DFT results

NbScO4 [P-4m2, No. 115] by DFT (PBEsol) -> lowest zone-centre optic mode frequency (negative when imaginary) -139.8 cm-1, one-third of the trace of the high-frequency dielectric tensor 6.862, directionally averaged long-wavelength refractive index 2.620, n_e − n_o -0.401